DFT results

zinc-blende GeC (space group F-43m) was studied in LAK (remark: doubtful: it includes the strain energy of another functional's geometry), where its energy relative to the R3m structure equals -1.00 meV/atom. Within DFT (r2SCAN), chalcopyrite GaAlAs₂ is found to have an energy relative to the R3m structure of 0.48 meV/atom. Within SevenNet-l3i5+D3(BJ) (machine-learned potential), Mg2STe (space group I-42d) is found to have an energy relative to the R3m structure of -34.14 meV/atom. Within MS0, SnHfO₃ (space group R3m) (initially R3c) is found to have an energy relative to the R3m structure of -0.67 meV/atom. rhombohedral boron monosulfide was studied in r2SCAN+rVV10, where its energy relative to the R3m structure equals -7.79 meV/atom. AlTe (aluminum monotelluride) (space group R3̄m) (initially R3̄m) was studied in HSE06+D3(BJ) (remark: doubtful: it includes the strain energy of another functional's geometry), where its energy relative to the R3m structure equals 2.76 meV/atom.